DFT results

gaseous AuO⁻, singlet, anion of: gold monoxide by ωB97X-D3(BJ) → zero point energy (ZPE) 0.041 eV, harmonic wave number ν̃_harm 658 cm^-1
a shorted capacitor of wurtzite Al0.67Sc0.33N (0001) between Al(001) electrodes, 8 cation planes thick, ordered alloy with zigzag chains of the rarer cation, fcc Al strained to fit the film, abrupt single-domain model by LDA on r2SCAN+rVV10 geometries (remark: the same calculation in r2SCAN+rVV10 missed its lab check; an electrode reconstructed; includes any change in the interface's bonding) → change in electron barrier height on polarisation reversal (pointing away from the electrode minus towards it) -0.53 eV
InGaZnO4 in a low-density amorphous state at 5.24 g/cm³, O atom (neighbours Zn at 2.01 Å (which has 4 O), Zn at 2.01 Å (4 O), In at 2.15 Å (6 O), In at 2.24 Å (6 O); 2.38 Å from the defect) at an O vacancy (charge +2; the missing O was bonded to 2 In and 1 Zn; nearest metals In at 2.0 Å, In at 2.1 Å, Zn at 2.3 Å, Ga at 3.1 Å and Zn at 3.2 Å) by r2SCAN ΔSCF (remark: not checked against measurements; a learned potential made the glass; includes a lasting rearrangement of the glass; without the cell's charged background, about 0.2 eV higher per unit of positive charge) → core-electron binding energy shift ΔCEBE of O 1s from the O mean in the defect-free film 0.34 eV
adsorbate-free Ir (111) facet, Cl atom (bonded to 3 Ir of the surface; one of 2 alike) of the adsorbed product of the step TiCl3* → TiCl2* + Cl* (earlier: TiCl4 dissociates at its bond to Cl), coverage 0.98 per nm² by PBEsol ΔSCF on r2SCAN+rVV10 geometries (remark: its lab check passed, but had no case like this; the product may have lower forms) → Cl 2p3/2 XPS peak position on a Fermi-referenced binding-energy scale calibrated with one measured line 198.84 eV
the reaction C2H4* → CH2CH* + H* on Ru(10-15) by optB88-vdW//rev-vdW-DF2 (remark: not checked against measurements) → ΔE of reaction with adsorbates at infinite separation 0.12 eV
gas-phase ion-pair formation e⁻ + tBuNH2 → NHtBu⁺ (rearranged) + H⁻ + e⁻, parent molecule: tert-butylamine by CCSD(T)//ωB97X-D3(BJ) (remark: not checked against measurements) → 0 K thermochemical limit for the reaction 8.58 eV
gas-phase ion-pair formation e⁻ + ZrCpF3 → ZrCpF2⁺ + F⁻ + e⁻ by PBE0-D3(BJ)//ωB97X-D3(BJ) (remark: not checked against measurements) → 0 K thermochemical limit for the reaction 9.84 eV
*CH2C(C)O + *O → *CHC(C)O + *OH on Mo(110) by harmonic transition-state theory on rev-vdW-DF2 (remark: this method missed its lab check on barriers) → log10(k_f/s⁻¹) at 200 °C, per site at unit coverages -4.5, log10(k_f/s⁻¹) at 300 °C, per site at unit coverages -1.5, log10(k_f/s⁻¹) at 400 °C, per site at unit coverages 0.7, log10 of the reverse rate constant in s⁻¹ at 300 °C, per site at unit coverages 8.5
CsCl-type NiAl(110) with one adsorbed Al atom per cell, 93 Å² surface cell by DFT (r2SCAN) (remark: not checked against measurements) → k∥-conserving fraction of electron reflection 0.66, interband reflection fraction for electrons 0.07
TiSi2(131) surface step SiCl4(ad) → SiCl3(ad) + Cl(ad) (Strukturbericht C54, Si/Ti-terminated, cell edges a < b < c) by harmonic transition-state theory on optB88-vdW//rev-vdW-DF2 (remark: the same calculation in rev-vdW-DF2 missed its lab check on barriers) → log10 k_fwd (s⁻¹) at 200 °C 12.3, log10 k_fwd (s⁻¹) at 300 °C 12.5, log10 k_fwd (s⁻¹) at 400 °C 12.6, log10 of the reverse rate constant in s⁻¹ at 300 °C, per site at unit coverages -9.9, log10 of the reactive sticking coefficient at 300 °C 0.0
aqueous Si(OH)3-NHSi(CH3)3 + H3PO4 reaction (Si–N cleavage, SiCN cluster model), 3 further explicit waters, etchant at 1 mol/L, associative path by ωB97M-V/SMD//B3LYP-D4 (remark: this method missed its lab check) → G(reactant complex) − G(separated reactants) at 25 °C 6.4 kJ/mol, ΔG_TS1 relative to the sum of the isolated reactants (Si–O bond making, T = 25 °C) 13.2 kJ/mol, Gibbs free energy of the intermediate (adduct) relative to the separated reactants at 25 °C -3.9 kJ/mol, Gibbs free energy of TS2 (Si–N bond cleavage with H transfer) relative to the separated reactants at 25 °C 17.9 kJ/mol, ΔG(separated reactants → product complex) at 25 °C -61.6 kJ/mol
MgO (100) surface, no adsorbates, reaction Mg* + BCl3(g) → [1 B in Mg's place, with 1 Cl adsorbed]* + MgCl2(g) at a top Mg atom (originally bonded to 5 O), 1.41 nm² cell by r2SCAN+rVV10 (remark: not checked against measurements) → reaction energy of the conversion 0.81 eV
clean, distorted cubic TaN(100) surface, O atom (bonded to C; one of 2 alike) of intact adsorbed Mo(CO)6, coverage 0.65 per nm² by PBEsol ΔSCF on r2SCAN+rVV10 geometries (remark: its lab check passed, but had no case like this; the thin slab distorts; the surface is metastable, as it has a lower form; the slab is probably too thin, so it may be 0.4 eV off; a charge-transfer final state, so the main line may lie higher) → O 1s XPS peak position on a Fermi-referenced binding-energy scale calibrated with one measured line 532.90 eV
product complex of the vapor-phase ligand redistribution Al(C2H5)3 + SiH2Cl2 → Al(C2H5)2Cl + SiH2ClCH2CH3, singlet by ωB97M-V//ωB97X-D3(BJ) (remark: not checked against measurements) → enthalpy minus the summed enthalpies of the isolated reactants, all at 298 K -140.0 kJ/mol
zinc-blende Si0.5Ge0.5 (space group F-43m, #216), Hg replacing Si (Hg_Si), an ordered alloy, in its lowest form at each charge by DD-r2SCAN (remark: the spin is unsure; not checked against measurements) → lowest eigenvalue of the elastic dipole tensor in charge state 0 (positive for lattice expansion) 3.2 eV, intermediate eigenvalue of the elastic dipole tensor in charge state 0 (positive for lattice expansion) 3.2 eV, P_1 in the 0 charge state (elastic dipole principal values ordered P_1 ≥ P_2 ≥ P_3, positive for dilatation of the crystal) 11.3 eV
low-cristobalite SiO2(101) with 4.9 single silanol groups per square nanometre, reaction O-SiMe2(NMe2)* + MeOH → O-SiMe2(OMe)* + HNMe2 (co-reactant's ligand exchange; following O-H* + SiMe2(NMe2)2 → O-SiMe2(NMe2)* + HNMe2; the grafted Si is bonded to one O of the surface), 1.63 nm² cell by r2SCAN+rVV10 (remark: this method missed its lab check on barriers; a higher saddle may lie on the way; the by-product is still bonded) → backward barrier from the adsorbed products 0.11 eV
face-centered cubic Li by RPBE → unit-cell parameter a 4.382 angstrom [observed: a = 4.388 Å (γ, fcc, cold-worked, below -201 C)]
bare (110) face of InP, O atom (bonded to H and C) of intact adsorbed acetic acid, coverage 0.68 per nm² by r2SCAN+rVV10 → bonded O–H distance 1.00 angstrom, bonded O–C distance 1.31 angstrom, z − z(top heavy atom of the adsorbate-free surface) 2.4 angstrom
OSG network (SiCOH) of composition Si27C18O45H54 with 1.5 silicon atoms per CH3 group, reaction Si-CH3 + HCl → Si-Cl + CH4 of one molecule with one Si-CH3 bond, at one 1.83 Å bond picked for a low transition state, with the attacked Si bonded to 3 O and 1 C, and the leaving C to 3 H and 1 Si at angles of 111°, 111° and 111° to the bond by r2SCAN+rVV10 (remark: not checked against measurements; the glass is a bond-switching model) → pre-reactive complex energy relative to the separated reactants (free molecule and empty glass) -0.22 eV
IrO2 (space group P42/mnm, #136), Cu replacing O (Cu_O) by RPBE on r2SCAN geometries (remark: not checked against measurements; a structure wasn't relaxed in its final electronic state) → E_sol(Cu) vs. bulk Cu and O2 4.32 eV
bixbyite In2O3 (space group Ia-3, #206), pair made of N replacing O and Si replacing In (N_O–Si_In), charge +1, spin 1/2, on the In site with 6 O at a mean 2.19 Å, about C1 symmetry, nucleus: In with 1 N at 2.08 Å and 5 O at 2.16 to 2.48 Å, 2.08 Å from the atom with the most spin by DD-PBE0 on HSE06 geometries (remark: this charge is never the stable one; the isotropic part lacks core polarization) → Fermi contact hyperfine parameter a of ¹¹⁵In -255 MHz, anisotropic ¹¹⁵In hyperfine interaction constant b (A∥ = a + 2b) -3.04 MHz
AlN(10-10), with one OH on each top Al and one H on each top N, after replacing 6.5 OH per nm² by F, 0.93 nm² cell by r2SCAN+rVV10 (remark: the starting surface has a lower form) → change in the vacuum level from the unmodified surface, with potentials aligned deep in the slab 1.60 eV
third transition state in the aqueous cleavage of the Y-O bond of Y(OH)2(H2O)-OSi(OH)3 (a cluster model of a silicate of Y) by HF with H3O⁺, 3 further explicit waters, etchant at 1 mol/L, its parts already together, a path on which the metal first binds the new group; at this point: Y-O breaks by ωB97M-V/SMD//B3LYP-D4 → Y-O Wiberg bond order (bond to the leaving group) 0.09, IAO atomic charge at the Y centre 1.51 e, IAO partial charge of the leaving oxygen atom -0.89 e
a-CaMgSi2O6, reaction Si-O + H2O → Si-OH + H-O of one molecule with one Si-O bond, at one 1.61 Å bond picked for a low transition state, with the attacked Si bonded to 4 O, and the leaving O to 1 Si and 3 Ca at angles of 94°, 105° and 136° to the bond by PBE0-D3(BJ) on r2SCAN+rVV10 geometries (remark: not checked against measurements; a learned potential made the glass; other bonds change too; the search is unsure in glasses with a metal) → pre-reactive complex energy relative to the separated reactants (free molecule and empty glass) -0.73 eV
gas-phase formation of WO(SiCl3)Cl3 and HCl from WOCl4 and SiHCl3 by silylation by transition-state theory with Eckart tunneling on ωB97M-V//ωB97X-D3(BJ) (remark: not checked against measurements) → log10 of the per-collision reaction probability at 100 °C in the high-pressure limit -27.7, log10 of the per-collision reaction probability at 200 °C in the high-pressure limit -23.1, log10 of the per-collision reaction probability at 300 °C in the high-pressure limit -20.0, log10 of the per-collision reaction probability at 400 °C in the high-pressure limit -17.8
gas-phase dissociation VCp2 → VCp + Cp by ωB97M-V//ωB97X-D3(BJ) (remark: not checked against measurements) → dissociation energy at 0 K 5.13 eV
an isolated pair of neutral P and Y atoms, lowest electronic state found by scalar-relativistic r2SCAN → gap from the lowest to the next electron configuration found with the atoms 0.5 Å apart 0.99 eV, gap from the lowest to the next electron configuration found with the atoms 0.8 Å apart 0.06 eV, gap from the lowest to the next electron configuration found with the atoms 0.9 Å apart 0.72 eV, gap from the lowest to the next electron configuration found with the atoms 1 Å apart 0.61 eV, gap from the lowest to the next electron configuration found with the atoms 1.1 Å apart 0.22 eV, gap from the lowest to the next electron configuration found with the atoms 1.2 Å apart 0.88 eV
non-crystalline In–Ga–Zn oxide with [In]:[Ga]:[Zn] = 3:2:1, In atom (neighbours O at 2.14, 2.14, 2.19, 2.20 and 2.31 Å; H at 1.86 Å; nearest metal Ga at 3.01 Å; 1.86 Å from the defect) at an O vacancy holding one H (charge +1; as H on metal; the missing O was bonded to 3 In and 1 Ga; nearest metals Ga at 2.1 Å, In at 2.2 Å, In at 2.3 Å, In at 2.6 Å and Zn at 3.6 Å) by r2SCAN ΔSCF (remark: not checked against measurements; a learned potential made the glass; without the cell's charged background, about 0.2 eV higher per unit of positive charge) → core-electron binding energy shift ΔCEBE of In 3d from the In mean in the defect-free film -0.02 eV
aqueous conversion of [Cu(C5H5N)(H2O)2]⁺ (distorted T-shaped, singlet, ligand bound by 1 ring N) to [Cu(C5H5N)(H2O)]⁺ (linear, singlet, ligand bound by 1 ring N), balanced by liquid water; ligand, in any protonation state: pyridine by ωB97M-V/SMD//B3LYP-D4 with no outer waters (remark: not checked against measurements) → Gibbs energy change under standard-state conditions at 25 °C -3.2 kJ/mol
non-crystalline In–Ga–Zn oxide with [In]:[Ga]:[Zn] = 1:1:2, O atom (bonded to 2 In and 1 Ga; 2.77 Å from the defect) at interstitial H (charge -1; as a hydroxyl; nearest metals Zn at 2.3 Å, In at 2.5 Å, In at 2.8 Å, Zn at 2.8 Å and Ga at 3.1 Å) by HSE06 on r2SCAN geometries (remark: such values missed their lab check; a learned potential made the glass; it may ionize in a larger cell; metals trap two of the electrons, and in HSE06 such forms are almost never as stable as charge +1; includes a lasting rearrangement of the glass) → C_Q(¹⁷O) 4.59 MHz
surface-bound CH3CHCHC(CH3)O on aluminum-terminated θ-CuAl2(001) by RPBE//rev-vdW-DF2 (remark: the same calculation in rev-vdW-DF2 missed its lab check on binding energies) → free energy of adsorption with harmonic vibrational contributions at 200 °C and 10 Pa 0.28 eV, free energy of adsorption with harmonic vibrational contributions at 300 °C and 10 Pa 0.58 eV, free energy of adsorption with harmonic vibrational contributions at 400 °C and 10 Pa 0.87 eV
non-crystalline In–Ga–Zn oxide with [In]:[Ga]:[Zn] = 2:1:3, O atom (bonded to 1 Ga and 2 Zn; 2.32 Å from the defect) at interstitial H (charge -1; as H on metal; nearest metals In at 1.7 Å, Ga at 2.6 Å, Zn at 2.7 Å, Ga at 2.8 Å and Zn at 3.1 Å) by HSE06 on r2SCAN geometries (remark: such values missed their lab check; a learned potential made the glass; usually not the lowest form at this charge; includes a lasting rearrangement of the glass) → C_Q(¹⁷O) 5.57 MHz